Calculations on the (211) surface of PaRh3Be in Pm-3m with r2SCAN yield a surface energy per unit area of 1.44 J/m2. With r2SCAN, we obtain for B2CCo2Lu in I4/mmm (nonmagnetic calculation) a volume per atom of 10.3 Å3/atom. With r2SCAN, we obtain for K2TaAsO6 in Fm-3m a D_calc of 6.28 g/cc and an atomisation energy per atom of 5.11 eV/atom. With PET-MAD, we obtain for the GaIr2La2(010) surface in Cmce a MLIP transition-state energy for N2 dissociation on MLIP-relaxed structures of 0.49 eV, an adsorption energy of intact N2 from a machine-learned potential, with geometries optimized by the same potential of -0.91 eV and a N2 dissociation final-state energy E_FS (adjacent fragments, ML potential energies and geometries) of -1.17 eV.